[DFT (r2SCAN)] TiRuPtAl (I-4m2): V/N = 14.4 A^3/atom
[PET-OMAD-S (machine-learned potential)] triclinic Co₈P₈Te₅Se₃ (P1), (001) biaxial strain, ε∥ = -3%, ε⊥ = 0: ΔE vs. the undeformed cell = 33.95 meV/atom, average of the two in-plane principal stresses (tension taken as positive) = -12.49 GPa
[r2SCANh] cubic Sr₂NH (Fd3̄m), keeping the Sr₂NF lattice: calculated lowest direct bandgap = 2.538 eV
[PBE0] rhombohedral Sn₄S₆SeTe (R3m): calculated lowest direct bandgap = 1.766 eV
[mBEEF] C14H24N2NiO15P4 (C2/c), at 4 GPa: largest single-site spin moment (m_max) = 1.673 μB
[hybrid DFT (HSE06)] monoclinic MgCd₃Zn₂O₆ (Cm): mean O-site bond distance (CN = 4) = 2.098 Å
[DFT (r2SCAN)] trigonal Au₂Pt₇ (P3̄1m): formation energy from the elements = 0.04 eV atom⁻¹
[DFT (PBEsol)] tetragonal Zr₂Co₃NiSi₄ (P4̄m2): C44 = 118.4 GPa, Voigt-Reuss-Hill Poisson ratio ν_VRH = 0.264, longitudinal wave speed cL in a polycrystal = 7.059 km s⁻¹, polycrystalline transverse sound velocity = 3.997 km s⁻¹, Debye temperature ΘD from the average sound velocity = 559.7 K
[DFT (r2SCAN)] orthorhombic AgSn₂Se₃ (Immm), +1% (001) biaxial strain: length of lattice vector a = 4.175 Å, lattice constant b = 5.814 Å, c = 12.19 Å, crystallographic density Dx = 6.532 g cm⁻³, average nearest-neighbor distance ⟨dNN⟩ = 2.902 Å, minimum first-shell distance around Sn = 2.907 Å
[PET-MAD-S 1.6 (machine-learned potential)] monoclinic Mg₂Ge₂P₃As (C2) (remark: without LO-TO splitting): highest-frequency Γ mode without LO–TO splitting = 373 cm⁻¹
[DFT (PBEsol)] rhombohedral SnC (R3m) (remark: without LO-TO splitting): highest-frequency Γ mode without LO–TO splitting = 651 cm⁻¹
[BEEF-vdW] monoclinic Fe₃Pt (P2/m): formation energy from the elements = -0.07 eV atom⁻¹
[DFT (r2SCAN)] tetragonal HfZrZn₂Ga₄ (I4/mmm), (110) biaxial strain, ε∥ = +1%, ε⊥ = 0: calculated band gap = 0.00 eV
[DFT (PBEsol)] B2Sc3N4P (I-4m2) (remark: without LO-TO splitting): highest-frequency Γ mode without LO–TO splitting = 791 cm⁻¹
[DFT (r2SCAN)] tetragonal ZnRuPd₆ (P4/mmm) (remark: doubtful: the run may have ended in a false, metastable or unconverged electronic or spin state): crystallographic density Dx = 11.45 g cm⁻³, average nearest-neighbor distance ⟨dNN⟩ = 2.731 Å, length of lattice vector a = 3.874 Å, c = 7.780 Å, mean Ru-site bond distance (CN = 12) = 2.732 Å
[HSEsol] monoclinic Al₃GaSe₆ (Cm), (001) biaxial strain, ε∥ = +3%, ε⊥ = 0: calculated band gap = 2.93 eV
[DFT (PBEsol)] tetragonal Pb₇Si (P4̄m2) (remark: doubtful): DOS near EF (about ±0.2 eV) = 0.300 states/eV per atom
[HISS] tetragonal HgSnBi₂ (P4/mmm) (remark: doubtful: it includes the strain energy of another functional's geometry): E − E(Fm3̄m ordering) = -19.99 meV/atom
[AM05] orthorhombic LiAgIn₂Se₄ (Aem2) (remark: doubtful: it includes the strain energy of another functional's geometry): formation energy from the elements = -0.58 eV atom⁻¹
[TASK] orthorhombic TlPbBr₃ (Pnma): calculated band gap = 4.01 eV
[evGW0@r2SCAN] rhombohedral NaLiGeTeO₆ (R3), -1% (0001) biaxial strain: calculated lowest direct bandgap = 6.990 eV
[SevenNet-0 (machine-learned potential)] orthorhombic TiVO₄ (Pmc2₁): K0 = 69 GPa
[DFT (PBEsol)] monoclinic CsAlSe₂ (C2/c): polycrystalline transverse sound velocity = 1.368 km s⁻¹, Debye temperature ΘD from the average sound velocity = 141.1 K
[r2SCAN+D3(BJ)] monoclinic GeH₄ (C2/c), pressure: 2 GPa: electron effective mass = 0.48 m0
[DFT (LDA)] tetragonal CsNaOsO₄ (I4̄) (remark: doubtful: it includes the strain energy of another functional's geometry): formation energy from the elements = -1.53 eV atom⁻¹
[DFT (r2SCAN)] Mg2Zn5S5Se2 (R3m): crystallographic density Dx = 3.862 g cm⁻³, average nearest-neighbor distance ⟨dNN⟩ = 2.365 Å, length of lattice vector a = 3.918 Å, c = 67.30 Å, mean Mg-site bond distance (CN = 4) = 2.437 Å
[r2SCAN-L] hexagonal Hf₆MnAsP (P6̄), treated as non-magnetic: DOS near EF (about ±0.4 eV) = 0.833 states/eV per atom
[DFT (r2SCAN)] tetragonal Nb₅Mn₄Ni (P4/mmm): crystallographic density Dx = 8.667 g cm⁻³, average nearest-neighbor distance ⟨dNN⟩ = 2.638 Å, length of lattice vector a = 3.056 Å, c = 15.24 Å, mean Ni-site bond distance (CN = 14) = 2.829 Å
[DFT (PBEsol)] cubic La₂Pd₂O₇ (Fd3̄m) (remark: doubtful): mean clamped-ion dielectric constant = 9.577, n_avg (long-wavelength limit, mean over directions) = 3.095
[PBEsol+DMFT] Mn3NbCd8 (P3m1), at 10 GPa: largest long-lived d-shell local moment in the paramagnetic state = 3.707 μB, maximum short-time (τ = 0) d-shell moment = 3.779 μB
[DFT (r2SCAN)] monoclinic Au₂CdGeS₃Se (Cm): electron effective mass = 0.37 m0
[SCAN+rVV10] TaRh5 (Cmmm): calculated band gap = 0.00 eV